Calculated properties

At the PBEsol level, ordered W0.75Mo0.25O3 (P4mm, #99) shows a formation enthalpy of -2.1 eV/atom. According to PET-MAD-S 1.6+D3(BJ) (machine-learned potential), In2Ga2PAs3 (C2, #5) has a formation enthalpy of -0.4 eV/atom. According to PET-MAD-S 1.6 (machine-learned potential), ZnPS3 (C2/m, #12) (remark: doubtful: it includes the strain energy of another functional's geometry) has a formation enthalpy of -0.6 eV/atom. According to AM05, InGa2AlP3Sb (Pm, #6) has a formation enthalpy of -0.2 eV/atom.